When HfV₃ (Fm-3m) is calculated with OFR2, the density of states within about 0.2 eV of the Fermi energy is 1.716 states/eV per atom and the average band velocity magnitude at EF is 3.388 10⁵ m/s.